First-principles data

Within r²SCAN+rVV10, a film of C(0001) [P6_3/mmc] on LaAlO3(110) [Pm-3m] (remark: this method failed a lab check: work of separation) is found to have a separation work of 0.35 J/m2.
Within r²SCAN with hybrid band edges, a GaN channel with an amorphous Si0.7Ho0.3O1.85 dielectric (remark: a learned potential made the glass; this method failed a lab check: barrier for electrons; 4f levels left out) is found to have a conduction-edge offset (insulator minus the semiconductor) of 3.421 eV.